Calculated properties

vacuum-separated HfO2 (001) slab containing 6 cation planes and constructed from the non-centrosymmetric orthorhombic structure (space group Pca2_1), c-axis polarization, 1×2 cell (52 Å²) containing 1 O vacancy and 1 Ba in place of Hf, the dopants in the outermost cation plane on the P− side, with 2 OH⁻ adsorbed on P+ and 2 H⁺ on P− / one-shot HSE06 on r2SCAN+rVV10 orbitals and geometries (remark: not checked against measurements) / solution energy (taking up rock-salt BaO and giving off monoclinic HfO2): -2.266 eV per Ba